Computed values

At the DFT (PBE) level, Cs2NaInBi2 [Ibam] shows a crystal density of 5.26 g cm⁻³ and an E_coh of 2.07 eV/atom. According to r2SCAN meta-GGA, B3Co2Mn [Pnma, no. 62] has a highest magnetic moment on any atom of 2.35 μ_B, a μ_0M_s of 0.00 T, a Fermi-level spin polarization magnitude of 0.0 % and a magnetic energy difference ΔE = E_other − E_FM (lowest-energy other order) of -9 meV per magnetic atom.